Simulation summary

Within HSE06 at r2SCAN's lattice, a Li interstitial defect adjacent to N replacing O (Li(i)–N(O)) in quartz (silica) (space group P3_221) (charge +1, C1 symmetry, local vibrational mode: the only one, in a phonon gap) (remark: its lab check passed, but had no case like this) is found to have a harm. freq. of 1004 cm-1. The band of the rock of SiH3 bonded to Si (mixed with the rock of SiH2 bonded to two Si; 2 modes per cell) at the reacting site before the step Si2H5* → SiH* + SiH4(g) (at two bonded surface atoms (Si-Si2H5 and Si-H)) on otherwise H-passivated (110) surface of Si (slab model with a cell area of 1.3 nm²) was studied in DFT (PBEsol), where its intensity-weighted band centre (harmonic) equals 477 cm-1.